DFT results

Formula & Case & Functional & Remark & Result \\
\hline
mono-H-terminated Si(100)-(2×1) (one H bonded to each dimer atom) & etch step (*Si)2(*SiH)GeH + H2O2(g) → (*Si)(*SiH)GeH(OH) + *Si(OH) (H2O2 breaking the Ge-Si back bond; Ge in place of the reacting Si atom), surface unit cell of 1.18 nm² & r²SCAN+rVV10 & not checked against measurements & adsorption energy E_ads prior to reaction, with negative values for exothermic adsorption -0.31 eV; reaction energy relative to the separated reactants -3.48 eV \\
α-cristobalite SiO2(101) terminated by 4.9 non-geminal single silanol groups per nm² & reaction O-Mg(C5H5)* + H2O → O-Mg(OH)* + CpH (co-reactant's ligand exchange; following O-H* + MgCp2 → O-Mg(C5H5)* + CpH; the grafted Mg is bonded to one O and one OH of the surface), surface cell area 1.63 nm² & r²SCAN+rVV10 & not checked against measurements & E_ads of the unreacted molecule (negative = bound) -1.06 eV; reaction energy with both reactants and products at infinite separation -0.08 eV; product-complex energy relative to the separated reactants (products adsorbed, not yet desorbed) -0.78 eV; desorption energy of the volatile product 0.70 eV \\
otherwise H-covered Ge(110) & reaction Sb(CH3)3(g) → Sb(CH3)2* + CH3* (dissociative adsorption) at two bonded surface atoms (bare Ge and bare Ge), 1.36 nm² cell & rev-vdW-DF2//r²SCAN+rVV10 & not checked against measurements & E_ads of the unreacted molecule (negative = bound) -0.96 eV; reaction energy from separated reactants to product -1.76 eV \\
amorphous Si3N4 with F and NH surface densities of 4.3 and 4.3 nm⁻², respectively & etch step (*N)3SiF + HCl(g) → (*N)2SiClF + *NH (HCl breaking the Si-N back bond), Si site, starting coordination 1 F (1.58 Å) + 3 N (1.73, 1.77, 1.80 Å), rupture of the 1.77 Å bond, lateral cell area 1.16 nm² & RPBE//r²SCAN+rVV10 & not checked against measurements; one patch of a glass that a learned potential made; one site of one small amorphous model; the surface is metastable, as it has a lower form & adsorption energy ΔE_ads of the unreacted species (more negative = more strongly bound) -0.06 eV; reaction energy E_rxn of product formation at the best site located, referenced to infinitely separated reactants -0.91 eV \\
clean Ge(001)-2×1, with its top layer of Si & reaction SiH4(g) → SiH3* + H* (dissociative adsorption) at the two atoms of one dimer (bare Si and bare Si), 2.56 nm² cell & r²SCAN+rVV10 & not checked against measurements & E_ads of the unreacted molecule (negative = bound) -0.38 eV; reaction energy from separated reactants to product -2.24 eV \\
fluorinated wurtzite ZnO(10-10) with 11.9 F/nm² & ligand transfer F* + TiCl4 → Cl* + TiFCl3, which hands Cl to a top Zn atom (originally bonded to 4 F and 1 O; already with 1 Cl in place of as many F), surface unit cell of 1.34 nm² & HSE06-D3(BJ)//r²SCAN+rVV10 & not checked against measurements; the surface is metastable, as it has a lower form & adsorption energy E_ads prior to reaction, with negative values for exothermic adsorption -0.75 eV; energy of the separated products relative to the separated reactants -0.69 eV; final-state energy before desorption, relative to the separated reactants -1.57 eV; energy to desorb the gaseous product 0.87 eV \\